DFT results

HfRuIrAl (F-43m) (+1% axial strain in the [111] direction) was studied in DFT (r2SCAN) (remark: doubtful: the gap is so narrow that the bands may be crossed or inverted), where its theoretical smallest valence-to-conduction band gap at the same k-point equals 0.173 eV. AuAsO4 (C2/c) was studied in DSH+SOC, where its theoretical smallest valence-to-conduction band gap at the same k-point equals 5.513 eV.